First-principles data

* hexagonal WSi2 (P6_222), Cd_{Si} center, substitution level 1/18: r2SCAN-L (remark: doubtful: it includes the strain energy of another functional's geometry) substitution energy 1.79 eV
* Sc3VRu4 (R-3m), W substituting for V, 1 in 4: r²SCAN substitution energy 0.05 eV
* Fe3Si (Fm-3m), Sn substituting for Fe (next to 8 Fe), 1 in 24: SOGGA11 (remark: doubtful: it includes the strain energy of another functional's geometry) substitution energy 1.81 eV
* orthorhombic ordered In0.75Al0.25As0.75Sb0.25 (Pmm2), P_{Sb} center, substitution level 1/4: vdW-DF2 (remark: doubtful: it includes the strain energy of another functional's geometry) substitution energy -0.51 eV
* ZrIr2Ni (P4/mmm), Ag substituting for Ni, 1 in 8: r²SCAN substitution energy 1.11 eV
* orthorhombic RuY3O7 (C222_1), Ir_{Ru} center, substitution level 1/4: vdW-DF (remark: not the ground state; doubtful: it includes the strain energy of another functional's geometry) substitution energy 1.01 eV
* tetragonal NiMgSi (I4/mmm), Ge_{Si} center, substitution level 1/10: r²SCAN substitution energy 0.15 eV
* tetragonal LiRbTe (P4/nmm), Ba_{Rb} center, substitution level 1/16: MS1 (remark: doubtful: it includes the strain energy of another functional's geometry) substitution energy 0.69 eV